Computed values

Calculations on a vacant indium site near the boundary between the Al₂O₃ overlayer and arsenic-terminated In₀.₅Ga₀.₅As(001) (8.4 Å into the In0.5Ga0.5As from interface 2, the lower As-terminated (001) face of In0.5Ga0.5As against Al2O3, at a site bonded to 4 As) with r2SCAN (remark: one site in one model; one charge is only metastable; the same calculation in HSE06 missed its lab check) yield an E(-2/-3) − EV, with EV of In₀.₅Ga₀.₅As of 0.41 eV.